[r2SCAN+rVV10] Al2SbAs (space group P-4m2), Mo on the Al site, an ordered alloy: Bader charge of the Mo atom (defect charge +1) = 0.78 e, Bader charge of the Mo atom (defect charge 0) = 0.73 e
[r2SCAN meta-GGA] rhombohedral BaTiO3, Mo in an interstitial position: Bader charge of the Mo atom (defect charge +2) = 1.48 e, Bader charge of the Mo atom (defect charge +1) = 1.30 e